DFT results

Task: estimate the r2SCAN+rVV10 result for ZnEt2 adsorbed on hydroxylated monoclinic HfO2(001), with 7.6 bridging OH per nm² (coverage 0.95 per nm², intact).
Answer: shortest bond from adsorbate Zn to surface O 2.18 Å, largest change in Zn-C bond length on adsorption 0.052 Å and largest change in C-H bond length on adsorption 0.010 Å

Q: What does r2SCAN+rVV10 give for ZnEt2 adsorbed on bare α-MoO3(010) (coverage 0.77 per nm², intact) (remark: the program warned about an electronic state; the gap nearly closes, so it's sensitive to the cell and method; at best metastable, as a reacted form is lower in r2SCAN+rVV10)?
A: The shortest bond from adsorbate Zn to surface O is 2.07 Å, the largest change in Zn-C bond length on adsorption is 0.111 Å and the largest change in C-C bond length on adsorption is -0.036 Å.

Q: What does r2SCAN+rVV10 give for ZnEt2 adsorbed on amorphous SiO2 with 2.1 OSiMe3 and 2.1 OH per nm² (coverage 0.69 per nm², intact) (remark: one small patch, and a learned potential made the glass; the surface is metastable, as it has a lower form)?
A: The shortest bond from adsorbate Zn to surface O is 2.44 Å and the largest change in Zn-C bond length on adsorption is 0.019 Å.

Task: estimate the r2SCAN+rVV10 result for ZnEt2 adsorbed on hydroxylated α-Al2O3(0001), with 15.3 bridging OH per nm² (coverage 0.73 per nm², intact).
Answer: shortest bond from adsorbate Zn to surface O 2.16 Å and largest change in Zn-C bond length on adsorption 0.065 Å